Computed values

solid In2(C6H12NO)2(Me)4 (C6H12NO has SMILES CC([O-])=NC(C)(C)C), molecular crystal, space group P-1, hypothetical packing copied from the Al analogue by rev-vdW-DF2 -> calculated density 1.560 g/cm3, lowest optical phonon frequency at Γ 23 1/cm
amorphous phase of In-Ga-Zn-O with 1:1:2 cation stoichiometry, O atom (bonded to 2 In, 1 Ga and 1 Zn; 3.10 Å from the defect) at interstitial H (charge +1; as a hydroxyl; nearest metals In at 2.5 Å, Zn at 2.5 Å, In at 2.7 Å, In at 2.7 Å and Zn at 2.7 Å) by r²SCAN (remark: such values missed their lab check; a learned potential made the glass) -> ¹⁷O quadrupolar coupling constant C_Q 3.12 MHz, EFG tensor asymmetry 0.70
a-Si3N4 with 4.3 NH2/nm² and 4.3 NH/nm², (cyclopentadienyl)tris(dimethylamido)hafnium adsorbed on a full inhibitor layer of CF3COOH (bound by CF3COOH + NH2* → C2O2F3* + NH3; 3.4 per nm²), less one molecule per cell,, surface cell area 1.16 nm², p = 10 Pa by transition-state theory on optB88-vdW//r2SCAN+rVV10 (remark: not checked against measurements; one patch of a glass that a learned potential made; the slab has a lower form; with estimated vibrations) -> log10(equilibrium coverage) of the molecularly adsorbed species at 250 °C, as a fraction of sites and with reactions neglected -3.5
indium gallium zinc oxide in R3m, substitutional vanadium impurity at the gallium site, modeled as ordered, charge state q = +2 by r²SCAN -> V-O bond length (3 nearest O atoms) 1.78 Å, V–O stretching force constant for the 3 nearest O neighbors 16.3 eV/Å², V–O distance (4th nearest O atom) 1.88 Å, bond-stretching force constant k between V and its 4th closest O atom 6.0 eV/Å², V–O distance (5th nearest O atom) 1.93 Å, bond-stretching force constant k between V and its 5th closest O atom 3.7 eV/Å²
amorphous phase of In-Ga-Zn-O with 3:2:1 cation stoichiometry, O atom (bonded to 2 In and 1 Zn; 3.83 Å from the defect) at interstitial H (charge +1; as a hydroxyl; nearest metals Ga at 2.4 Å, Zn at 2.5 Å, Ga at 3.1 Å, In at 3.2 Å and Zn at 3.7 Å) by HSE06 on r2SCAN geometries (remark: such values missed their lab check; a learned potential made the glass) -> ¹⁷O quadrupolar coupling constant C_Q 6.36 MHz
SiCl2N(C(CH3)(NCH3))(CH3) adsorbed on Ni/Si-terminated NiSi(010) (axes b < a < c) by rev-vdW-DF2 -> shortest N–Si bond length between adsorbate and surface 1.75 Å, shortest C–Si bond length between adsorbate and surface 1.98 Å, shortest N–Ni bond length between adsorbate and surface 2.17 Å, shortest Si–Ni bond length between adsorbate and surface 2.22 Å, longest intra-adsorbate C-N bond length 1.54 Å, internal C-C bond length of the adsorbate 1.53 Å
zinc-blende Ge0.5Si0.5, Sb(Si) center, ordered structure, +1 charge state, defect concentration 1×10²⁰ cm⁻³, electron-phonon scattering neglected by PBEsol (partly with r2SCAN force constants) + T-matrix and Boltzmann transport (remark: the same calculation in r2SCAN missed its lab check on dopants that give free carriers; the real, disordered material conducts heat much less well) -> κ_ph at 300 K for a 20 nm phonon-boundary scattering length 7.89 W/m-K, κ_ph at 300 K for a 100 nm phonon-boundary scattering length 16.5 W/m-K, κ_ph at 300 K for a 1000 nm phonon-boundary scattering length 28.5 W/m-K
amorphous MoO3 with an OH density of 4.1 nm⁻², as a model of native Mo oxide, reaction aniline → NHPh* + H* (by N-H scission), 1.46 nm² of surface per supercell by rev-vdW-DF2//r2SCAN+rVV10 (remark: r2SCAN+rVV10 missed its lab check on barriers; a spin crossing wasn't calculated; an electron probably moves on adsorption; its electronic state is in doubt; one patch of a glass that a learned potential made; the adsorbed molecule is an ion; the path was followed in a higher electronic state) -> activation energy from the adsorbed state 1.21 eV
gas-phase ion-pair formation e⁻ + Si(GeH3)(OMe)3 → Si(OMe)3⁺ + GeH3⁻ + e⁻ by B2GP-PLYP-D3(BJ)//ωB97X-D3(BJ) (remark: not checked against measurements) -> thermochemical threshold E_th(0 K) 7.79 eV
hydroxylated monoclinic ZrO2(-111), with 4.5 bridging OH per nm², reaction O-H* + WF6 → O-WF5* + HF (first ligand exchange), simulation box cross-sectional area: 1.33 nm2 by r2SCAN+rVV10 (remark: other bonds change too) -> out-of-plane dipole moment change per cell from the starting surface to the transition state (outward positive) -0.67 e Å
coherently strained Al film on a WS2 monolayer by r2SCAN+rVV10 -> pseudomorphic strain of the layer relative to its own face-centred cubic (111) plane (positive when stretched) 12.4 %
amorphous Ga-Zn mixed oxide with a molar Ga-to-Zn ratio of 1:2, Zn atom (bonded to 5 O; to 4 O without the defect; 2.42 Å from the defect) at an O vacancy holding two H (charge 0; as two H on metals; the missing O was bonded to 2 Ga and 1 Zn; nearest metals Ga at 1.8 Å, Zn at 2.0 Å, Zn at 2.5 Å, Zn at 2.6 Å and Zn at 3.5 Å) by LAK on r2SCAN geometries (remark: such values missed their lab check; a learned potential made the glass; includes a lasting rearrangement of the glass) -> nuclear quadrupole coupling constant C_Q of ⁶⁷Zn -14.0 MHz